Simulation summary

[r2SCAN] tetragonal Ti₂TcFe(211) surface (P4/mmm, tetragonal): E_vac − EF = 3.8 eV